Computed values

## wurtzite GaN, complex of Fe replacing Ga and S replacing N, charge +1, spin 5/2, about C3v symmetry, nucleus: N with 1 Fe at 1.93 Å and 3 Ga at 1.94 to 1.96 Å, 1.93 Å from the atom with the most spin, mean of 3 alike
r2SCAN on HSE06 geometries results
remark: in a test radical the isotropic part was over 25% off the all-electron value
isotropic ¹⁴N hfcc: 5.26 MHz
axial part b of the ¹⁴N hyperfine interaction (A∥ = a_iso + 2b): 0.92 MHz

## beta-Si3N4 (space group P63/m), Pd on Si's site, charge -1, spin 3/2, about Cs symmetry, nucleus: N with 2 Si at 1.68 Å and 1 Pd at 1.95 Å, 1.95 Å from the atom with the most spin
DFT-HSE06 results
remark: the ground state is unsure
isotropic ¹⁴N hfcc: 13.3 MHz
axial part b of the ¹⁴N hyperfine interaction (A∥ = a_iso + 2b): -3.12 MHz
¹⁴N NQCC: -1.45 MHz
electric field gradient asymmetry parameter: 0.68
atomic spin population (Voronoi partitioning): 0.367 electrons
spin-up minus spin-down s occupation in the atom's PAW sphere: 0.017 electrons

## wurtzite AlN (space group P63mc), B on Al's site next to Y on Al's site, charge +1, spin 1/2, about Cs symmetry, nucleus: N with 4 Al at 1.86 to 1.89 Å, 2.92 Å from the atom with the most spin, mean of 2 alike
PBEsol on HSE06 geometries results
isotropic ¹⁴N hfcc: 2.23 MHz
axial part b of the ¹⁴N hyperfine interaction (A∥ = a_iso + 2b): 3.32 MHz
¹⁴N NQCC: -0.23 MHz
atomic spin population (Voronoi partitioning): 0.062 electrons

## c-BN, complex of Be replacing B and Be replacing B, charge -1, spin 1/2, about C2v symmetry, nucleus: N with 2 B at 1.49 Å and 2 Be at 1.69 to 1.70 Å, with the most spin
DFT-HSE06 results
isotropic ¹⁴N hfcc: 14.3 MHz
axial part b of the ¹⁴N hyperfine interaction (A∥ = a_iso + 2b): 23.9 MHz
¹⁴N NQCC: 2.75 MHz
electric field gradient asymmetry parameter: 0.73
atomic spin population (Voronoi partitioning): 0.419 electrons
spin-up minus spin-down s occupation in the atom's PAW sphere: 0.011 electrons